monoclinic C12H4Br4O2 (P2_1/c), under 6 GPa by r²SCAN+D3(BJ) (remark: without LO-TO splitting) → top optical phonon 3240 cm⁻¹
LuGaB2O6 (R-3) by AM05 → mean electron mass 0.62 electron masses
Co3CuAl2 (P3m1), at 6 GPa by DFT-r2SCAN → density of states within about 0.2 eV of the Fermi level 0.497 states/eV per atom, spin polarisation near the Fermi level -32.07 %, largest spin moment on one atom 1.706 μB
orthorhombic PbZn3SeTe3 (Amm2), lattice parameters set to HgZn3SeTe3 values by DFT-HSE06 → calculated band gap 0.00 eV
hexagonal Y3Pt2Au3 intermetallic (P-62m) by DFT (LDA) (remark: doubtful: it includes the strain energy of another functional's geometry) → energy of formation -1.00 eV per atom
orthorhombic molybdenum hexafluoride by rev-vdW-DF2 → calculated band gap 4.02 eV
tetragonal lanthanum manganese titanium germanide (LaMnTiGe2) (I-4m2) by DFT (LDA) → net moment 0.27 μB per atom
orthorhombic MoRuCoAl intermetallic (Pmmm) by DFT (LDA) → magnetocrystalline anisotropy (positive for an easy axis) 0.060 meV/atom, magnetocrystalline anisotropy per volume (positive for an easy axis) 0.742 MJ/m³, orbital moment of the most magnetic element 0.053 μB, Poisson's ratio (Hill average) 0.360, longitudinal speed of sound in a polycrystal 6.249 km/s, transverse speed of sound in a polycrystal 2.919 km/s
tetragonal Ag4CuAuTa2Te8 (I-4m2) by PET-OMat-S (machine-learned potential) → bulk modulus 21 GPa
tetragonal MgHF (P4/nmm) by DFT-r2SCAN → density 2.605 g/cm³, mean distance to the nearest neighbour 2.090 Å, lattice constant a 3.437 Å, lattice constant c 4.781 Å, mean distance from the Mg site to its 8 nearest neighbours 2.093 Å
Fe2InN (P63/mmc) by SevenNet-0 (machine-learned potential) → volume 12.6 Å³ per atom
Na3Ba3As2Bi (P-62m), at 3 GPa by DFT-HSE06 → lattice constant a 8.009 Å, lattice constant c 4.793 Å, density 5.238 g/cm³, mean distance to the nearest neighbour 3.168 Å, shortest distance from Bi to its first shell of neighbours 3.128 Å, longest distance from Bi to its first shell of neighbours 3.474 Å
tetragonal Mg3NbAu4 intermetallic (P4/mmm), biaxially strained by +2% in the (001) plane, cell otherwise fixed by revTPSS → density of states within about 0.2 eV of the Fermi level 0.437 states/eV per atom
hexagonal NiCu15 intermetallic (P-6m2) by DFT-HSE06 → calculated band gap 0.00 eV
tetragonal SrNiCoSn2 intermetallic (P4/nmm), biaxially strained by +0.5% in the (001) plane by DFT-PBEsol → density of states within about 0.2 eV of the Fermi level 0.859 states/eV per atom, energy relative to the unstrained cell 0.185 meV/atom, mean in-plane stress, positive in tension 0.428 GPa
Al6NP4As (P3m1), at 4 GPa by CHGNet 0.3.0 (machine-learned potential) → volume 18.4 Å³ per atom
monoclinic silicon tetrafluoride (C2/c) by DFT (LDA) → mean electron mass 0.63 electron masses
monoclinic sodium tin trichloride (Pm) by DFT-HSE06 → mean distance from the Na site to its 4 nearest neighbours 2.749 Å
pyrite platinum pernitride, biaxially strained by +1.6% in the (001) plane by DFT-PBEsol → volume 9.5 Å³ per atom
tetragonal barium manganese sulfide (Ba3Mn2S6) (I4/mmm), spin polarisation off by DFT-r2SCAN → density of states within about 0.4 eV of the Fermi level 1.104 states/eV per atom
monoclinic In3AlP3Sb (Pm) by EV93 → mean electron mass 0.11 electron masses
Mn6ZnSn (Pm) by DFT-HSE06 → calculated band gap 0.00 eV
PbSrPBr (R3m) by DFT-HSE06 → calculated band gap 1.97 eV
cubic TaWNiAl intermetallic (F-43m) by WC → density of states within about 0.2 eV of the Fermi level 0.720 states/eV per atom, mean Fermi velocity 2.031 10⁵ m/s
cubic zinc arsenide (Zn4As) (Pm-3m) by DFT (LDA) → volume 21.2 Å³ per atom
monoclinic francium copper silver antimonide (Fr3CuAg2Sb2) (C2/m) by DFT-PBEsol → energy of formation -0.21 eV per atom
cubic HfFe4Zr intermetallic (F-43m), lattice parameters set to HfFe4Pd values by DFT-r2SCAN → density of states within about 0.2 eV of the Fermi level 0.527 states/eV per atom, spin polarisation near the Fermi level 5.50 %, shear modulus (Hill average) 104.2 GPa, Young's modulus (Hill average) 264.7 GPa, elastic constant C11 304.8 GPa, elastic constant C12 134.7 GPa
tetragonal magnesium lithium aluminum selenide (Mg2LiAlSe4) (I-42m) by DFT-PBEsol → energy of formation -1.13 eV per atom
orthorhombic Hf4Ag3PdCu4 intermetallic (Amm2) by DFT-PBEsol → volume 16.1 Å³ per atom
cubic tungsten palladium gallium sulfide (W4PdGaS8) (F-43m) by GFN1-xTB (tight binding) → bulk modulus 114 GPa
CdMg3S3Se (Pmm2) by PET-OMAD-S (machine-learned potential) (remark: without LO-TO splitting) → top optical phonon 369 cm⁻¹
rhombohedral tantalum diselenide (R-3m), [1-100] axis strained by +2.4%, remaining dimensions unchanged by r²SCAN+D3(BJ) → density of states within about 0.2 eV of the Fermi level 0.569 states/eV per atom, mean Fermi velocity 4.824 10⁵ m/s, energy relative to the unstrained cell 5.093 meV/atom, uniaxial stress, positive in tension 2.961 GPa